| formula | symmetry | theory | electrical resistivity of a square nanowire 8 nm wide at room temperature [μΩ-cm] |
|---|---|---|---|
| LaYbIn₄ | #187 | GGA-PBEsol | 55.0 |
| SrPt3AlSi | P-6m2 | GGA-PBEsol | 12.1 |
| TiNbB₄ | #191 | GGA-PBEsol | 15.7 |
| LiCa₂Pd₃ | #166 | GGA-PBEsol | 26.6 |
| cubic Laves phase YIr₂ | - | GGA-PBEsol | 106.7 |
| Zr₆CuTe₂ | #189 | GGA-PBEsol | 34.1 |
| RhCd₂ | #123 | GGA-PBEsol | 19.5 |
| Ru₄CuGa₃ | #229 | GGA-PBEsol | 20.4 |
| Sr₂GaSi₃ | #156 | GGA-PBEsol | 54.6 |
| NaMgIn₂ | #129 | GGA-PBEsol | 15.2 |
| ScTiGe | #129 | GGA-PBEsol | 45.9 |
| LaRh₂Ge₂ | #139 | GGA-PBEsol | 22.7 |
| CaPdBi | F-43m | GGA-PBEsol | 44.4 |
| BaPd₂Al₂ | #139 | GGA-PBEsol | 20.8 |
| Zr₂AlC MAX phase | - | GGA-PBEsol | 25.5 |
| NaCl-type ThN | - | GGA-PBEsol | 21.5 |
| BaCo₂Ga₉ | #191 | GGA-PBEsol | 35.8 |
| RaPtSb | P-6m2 | GGA-PBEsol | 54.0 |
| RhBe2 | I4/mmm | GGA-PBEsol | 17.3 |
| ZrCuSn | #186 | GGA-PBEsol | 30.3 |
| MgRu₂P₂ | #139 | GGA-PBEsol | 47.0 |
| Ti₃InC₂ | #160 | GGA-PBEsol | 23.4 |
| TcRh5 | P4/mmm | GGA-PBEsol | 11.5 |